| formula | space group | case | functional | remark | result |
|---|---|---|---|---|---|
| bcc Mo(110)/CsCl-type RuAl(110) interface | - | listed from the bottom up, matched at 11:6 surface cells, strained by up to 0.6%, each crystal's close-packed rows turned from the last one's by 9° | PBEsol | the same calculation in r2SCAN missed its lab check; an idealized interface | work of adhesion (between the lower Mo and the upper RuAl) 4.78 J/m² |
| a regular Hf-O bond near the interface of orthorhombic Hf0.5Zr0.5O2(100) on amorphous SiO2 | - | 0.2 Å into the orthorhombic Hf0.5Zr0.5O2 from interface 1, total charge 0, reaction: among the atoms of Hf-O + H2O, a step that breaks Hf-O, O-Si and O-H and forms O-H | r²SCAN + harmonic transition-state theory | one path at one site in one model; a more direct path may be much lower; only H's modes are counted; no tunnelling; not checked against measurements | kinetic isotope effect on the forward rate, hydrogen over deuterium (at 125 °C) 3.8; kinetic isotope effect on the forward rate, hydrogen over deuterium (at 400 °C) 2.4; kinetic isotope effect on the reverse rate, hydrogen over deuterium (at 125 °C) 3.5; kinetic isotope effect on the reverse rate, hydrogen over deuterium (at 400 °C) 2.2 |
| cyclic adsorbate cyclo[CH(CH2CH3)CH2CH2CH2CH2CH2] on a Ru(0001) slab | - | - | RPBE//rev-vdW-DF2 | the same calculation in rev-vdW-DF2 missed its lab check | adsorption energy (negative if bound) 0.57 eV; formation energy (against CH4(g) and H2(g)) 6.87 eV |
| gas-phase dissociation SiH2(thf)⁺ → SiH2 + THF⁺ | - | thf: tetrahydrofuran | ωB97M-V//ωB97X-D3(BJ) | not checked against measurements | dissociation energy at 0 K 3.51 eV |
| amorphous InGaZnO4 of low density (5.24 g/cm³) | - | Ga atom (bonded to 5 O at 1.83 to 2.04 Å), defect-free, quenched sample 3 | HSE06 on r²SCAN geometries | such values missed their lab check; a learned potential made the glass | quadrupole coupling C_Q of ⁷¹Ga -26.4 MHz |
| methylated a-SiO2 (SiOCH model) with 2.8 Si-CH3 and 1.4 OH per nm² | - | reaction toluidine → C7H8N* + H* (by N-H scission, opening one of the surface's Si-O bonds; toluidine = p-toluidine), 1.45 nm² cell | optB88-vdW//r²SCAN+rVV10 | r2SCAN+rVV10 missed its lab check on barriers; one patch of a glass that a learned potential made; the slab may have a lower form | activation barrier (from the adsorbed state) 1.91 eV; transition-state energy (relative to the separated reactants) 0.64 eV |
| 4H-SiC | P63mc | interstitial C next to interstitial O, 4H polytype, charge +1, Cs symmetry, local vibrational mode: the 2nd highest of 4, shared by the defect's C and O | r2SCAN | - | share of the mode's kinetic energy (on the defect's C) 0.46; share of the mode's kinetic energy (on a C 1.47 Å from the defect's O) 0.34; share of the mode's kinetic energy (on the defect's O) 0.10; share of the mode's kinetic energy (on a Si 1.72 Å from the defect's C) 0.06; angle of the motion from the c axis (for the defect's C) 77 degrees |
| elementary step *MoO2Cl2 → *MoOCl2 + *O on tetragonal-phase MoSi2(110) with mixed Mo/Si termination | - | - | r²SCAN+rVV10//rev-vdW-DF2 | this method puts whole depositions too far uphill | reaction energy (each species adsorbed separately) -0.39 eV |
| amorphous In-Ga-Zn oxide (In:Ga:Zn = 2:1:1) | - | O atom (bonded to 1 In, 1 Ga and 1 Zn; 2.66 Å from the defect) at interstitial H (charge +1; as a hydroxyl; nearest metals Ga at 2.3 Å, In at 2.4 Å, Ga at 2.5 Å, Ga at 2.8 Å and In at 3.0 Å) | r2SCAN | such values missed their lab check; a learned potential made the glass | quadrupole coupling C_Q of ¹⁷O -4.56 MHz; field-gradient asymmetry η 0.73 |
| the gas-phase reaction Si(NMe2)3(OAc) → Si(NMe2)3 + OAc | - | - | ωB97M-V//PBE0-D3(BJ) | not checked against measurements | bond dissociation enthalpy at 298 K 536.6 kJ/mol; Gibbs energy of reaction at 298 K and 1 bar 474 kJ/mol; Gibbs energy of reaction at 500 K and 1 bar 431 kJ/mol; Gibbs energy of reaction at 700 K and 1 bar 389 kJ/mol |
| fluorinated α-phase Al2O3(0001) with 15.3 F per square nanometre | - | reaction Al(OCH3)* + F* + Si(CH3)3(OCH3)(g) → Al(OCH3)2* + SiF(CH3)3(g) at a top Al atom (originally bonded to 3 O and 3 F), 1.37 nm² cell | ωB97M-V//r²SCAN+rVV10 | not checked against measurements; a state may be metastable | reaction energy of the ligand's uptake -0.30 eV |
| gas-phase dissociative ionization e⁻ + CuCp(thf) → CuCp + THF⁺ + 2 e⁻ | - | thf: tetrahydrofuran | ωB97M-V//ωB97X-D3(BJ) | not checked against measurements | thermochemical threshold energy at 0 K 10.27 eV |
| Cu | Fm-3m | free-standing (110) nanofilm (thickness 4.05 nm), 32 atomic layers, 300 K, current along [1-10] | RPBE on rescaled r²SCAN geometries | not checked against measurements | ballistic conductance per width 58.7 G₀/nm; ballistic conductance per cross-sectional area 1.09 ×10¹⁵ S/m²; ratio to the bulk's ballistic conductance per area 0.978; ratio to the bulk's conductivity (at the same constant relaxation time) 0.940 |
| beta-Si3N4 | P63/m | pair made of a Mg-on-Si substitution and the N vacancy (MgSi–VN), charge -2, spin 1/2, on the N site with 3 Si at a mean 1.73 Å, about Cs symmetry, nucleus: Si with 3 N at 1.78 Å, with the most spin | PBEsol on HSE06 geometries | the isotropic part lacks core polarization | isotropic ²⁹Si hyperfine coupling a -783 MHz; axial ²⁹Si hyperfine coupling b (A∥ = a + 2b) -28.6 MHz |
| the gas-phase reaction MoOBr3 + SiH4 → Mo(O)HBr2 + SiH3Br | - | - | transition-state theory on r²SCAN-D4//PBE0-D3(BJ) | not checked against measurements | log10 of the rate per molecule in s⁻¹ under 100 Pa of the co-reactant (200 °C) -4.0; log10 of the rate per molecule in s⁻¹ under 100 Pa of the co-reactant (300 °C) -2.9; log10 of the rate per molecule in s⁻¹ under 100 Pa of the co-reactant (400 °C) -2.1 |
| Ti-doped InGaZnO4 (R3m, 25% of Ga sites substituted, 3.1×10²¹ cm⁻³) | - | crystal with Ga and Zn in separate layers, periodic array of neutral dopants, at the undoped r2SCAN lattice, no spin-orbit coupling | TASK on r²SCAN geometries | not checked against measurements; dopant states pin the Fermi level, so the carrier count is an estimate | magnetic moment per dopant 0.56 μB; magnetic moment on Ti 0.50 μB; magnetic moment on Ti's neighbors -0.06 μB |
| layer of atomic F on the Si-terminated CoSi2(111) surface | - | 4.0 F atoms/nm² | BEEF-vdW on rescaled rev-vdW-DF2 geometries | the same calculation in rev-vdW-DF2 missed its lab check on pure metals; the thin clean slab is slightly more stable with its upper planes slid | mean adsorption energy per F atom (F taken from gaseous HF minus ½ H2, negative if exothermic) -1.22 eV |
| Re at the Σ17 (530)[001] symmetrical tilt grain boundary in body-centred cubic Mo | - | substituting on the most open Mo site, one solute atom per 0.87 nm² | r2SCAN | this method missed its lab check | segregation energy from a substitutional site in bulk Mo (negative if bound) 0.05 eV |
| pseudomorphic copper monolayer on rhodium (111) | - | - | PBEsol | the added element's arrangement is assumed | d-band centre of top-layer Cu relative to the Fermi level -2.11 eV |
| defect complex V_O + 2 H near the heterointerface of an amorphous Al2O3 film on amorphous InGaZn4O7 | - | 1.9 Å into the amorphous Al2O3 from interface 1 | r2SCAN | one site in one model; a lower structure may be missing; the passivant doesn't stay bonded at the defect; its depth differs with its charge; not checked against measurements | binding energy (positive if bound) relative to 2 separate atoms of interstitial H 4.5 Å into the amorphous Al2O3 (Fermi level at the VBM of amorphous InGaZn4O7) -1.52 eV; binding energy (positive if bound) relative to 2 separate atoms of interstitial H 4.5 Å into the amorphous Al2O3 (Fermi level at mid-gap of amorphous InGaZn4O7) -1.52 eV; binding energy (positive if bound) relative to 2 separate atoms of interstitial H 4.5 Å into the amorphous Al2O3 (Fermi level at the CBM of amorphous InGaZn4O7) -1.52 eV |
| Si(100)-p(2×2) (clean, buckled dimers) | - | band of the rock of CH3 bonded to C (mixed with the C-C stretch of CH3 bonded to C; rock of CH3 bonded to N; the 4th highest in wavenumber of 4 such; 2 modes per cell) at the reacting site after the step Hf(NEtMe)4 → Hf(NEtMe)3* + NEtMe*, 1.2 nm² cell | r²SCAN+rVV10 | the product may have lower forms | harmonic wavenumber of the band's lowest mode 896 cm-1; harmonic wavenumber of the band's highest mode 909 cm-1 |
| gas-phase reaction Zn(vinyl)2 → Zn(vinyl) + vinyl | - | - | ωB97M(2)//PBE0-D3(BJ) | not checked against measurements | bond dissociation enthalpy at 298 K 349.9 kJ/mol |
| non-crystalline In–Ga–Zn oxide with [In]:[Ga]:[Zn] = 2:3:1 | - | interstitial H (charge 0; as H on metal; nearest metals Zn at 1.9 Å, Zn at 1.9 Å, In at 2.8 Å, In at 3.0 Å and Ga at 3.2 Å) | HSE06 on r²SCAN geometries | not checked against measurements; a learned potential made the glass; this form is never the stable one in HSE06 | standard deviation of the whole ESR pattern from In, Ga and H hyperfine splittings 17.4 mT; standard deviation of the whole ESR pattern from In, Ga and H hyperfine splittings (without the nucleus that adds most) 6.7 mT; participation ratio of the spin (as a share of a cell of about 170 atoms) 0.041 |
| reaction in water in which HO2⁻ retains its O–O bond while cleaving the Mo–O bond of a MoO2(OH)-OMoO2OH cluster used to model MoO3 | - | 3 further explicit waters, etchant at 1 mol/L, a path on which the metal first binds the new group | ωB97M-V/SMD//B3LYP-D4 | this method missed its lab check; the vibrations don't confirm a saddle; includes the metal's uptake of water; the metal may hold too few waters; forms with a further bridge, which can be much lower, were left out | Gibbs energy of the first transition state relative to the separated reactants (Mo-O forms, 25 °C) -70.1 kJ/mol; Gibbs energy of the third transition state relative to the separated reactants (Mo-O breaks, 25 °C) -48.8 kJ/mol |
| non-crystalline In–Ga–Zn oxide with [In]:[Ga]:[Zn] = 1:1:2 | - | O atom (bonded to 1 In, 1 Ga and 2 Zn; 3.44 Å from the defect) at an O vacancy holding two H (charge 0; as two H on metals; the missing O was bonded to 3 In and 1 Zn; nearest metals In at 2.1 Å, Zn at 2.3 Å, In at 2.5 Å, In at 2.6 Å and Zn at 3.4 Å) | HSE06 on r²SCAN geometries | such values missed their lab check; a learned potential made the glass; includes a lasting rearrangement of the glass | quadrupole coupling C_Q of ¹⁷O 1.97 MHz |
| interstitial hydrogen in amorphous indium gallium zinc oxide (In:Ga:Zn = 10:1:1) | - | 177-atom sample no. 1, Fermi level at the conduction band minimum, against ½H2 | DD-PBE0 | a learned potential made the glass; not checked against measurements; includes a lasting rearrangement of the glass | formation energy at the most stable site (charge -1, as a hydroxyl beside two trapped electrons) 0.05 eV |
| free pair of neutral iron and gallium atoms | - | lowest electronic state found, spin-unrestricted | scalar-relativistic r²SCAN | - | expectation value of S² (0.25 Å apart) 0.76; expectation value of S² (0.3 Å apart) 0.75; expectation value of S² (0.35 Å apart) 0.75; expectation value of S² (0.4 Å apart) 0.76; expectation value of S² (0.45 Å apart) 0.76; expectation value of S² (0.5 Å apart) 0.76 |
| reaction TaI* + H* → Ta* + HI* on N-terminated ε-TaN(10-11) | - | - | optB88-vdW//rev-vdW-DF2 | the same calculation in rev-vdW-DF2 missed its lab check; no saddle, and the path may rise further | energy of the proposed path's top above the separately adsorbed reactants 3.49 eV |
| the gas-phase insertion SiCl4 + SiCl2 → Si2Cl6 | - | - | ωB97X-D3(BJ) | - | Si-Cl distance (broken bond, in the product) 3.54 Å; Si-Cl Mayer bond order (broken bond, in the product) 0.03; Si-Si distance (new bond in the product) 2.31 Å; Si-Si Mayer bond order (new bond in the product) 0.90; Si-Cl distance (new bond in the product) 2.03 Å; Si-Cl Mayer bond order (new bond in the product) 1.23 |
| GeAsSe | Pnna | H interstitial (H_i) | r²SCAN+rVV10 with HSE06 band edges | a lower state may be missing | transition level above valence band (+1/-1) 1.61 eV; transition level below conduction band (+1/-1) 0.66 eV |
| monoclinic ZrO2 (P21/c) alloyed with Ga and Nb at 6.25% and 6.25% of the metal sites, respectively | - | stress-free, one quasi-random Zr28Ga2Nb2O64 cell | HSE06 | not checked against measurements | mean optical permittivity 4.56 |
| amorphous In-Ga-Zn oxide (In:Ga:Zn = 2:1:2) | - | O atom (bonded to 1 In and 2 Zn at 1.85 to 2.11 Å), defect-free, quenched sample 4 | r2SCAN | such values missed their lab check; a learned potential made the glass | quadrupole coupling C_Q of ¹⁷O 5.26 MHz; field-gradient asymmetry η 0.77 |